DFT results

We ran ωB97X-D3(BJ) on the reactant complex of the gas-phase ligand exchange HfCl4 + In(CH3)3 → Hf(CH3)Cl3 + In(CH3)2Cl (singlet) and found that its In–Cl distance (bond formed in the reaction) is 2.59 angstrom and its bond order (Mayer) of the In–Cl bond formed on going from reactants to products is 0.42.
When the transition state for the gas-phase ligand-exchange reaction InCl3 + SiH2I2 → InCl2I + SiH2ClI (S = 0 pathway) is calculated with ωB97X-D3(BJ), the In-Cl distance (breaking bond) is 2.49 angstrom, the Mayer bond order (MBO) of the In–Cl bond being broken is 0.52, the Si-I distance (breaking bond) is 2.75 angstrom, the Mayer bond order (MBO) of the Si–I bond being broken is 0.64, the In-I distance (forming bond) is 2.69 angstrom and the Mayer bond index for the forming In-I bond is 0.70.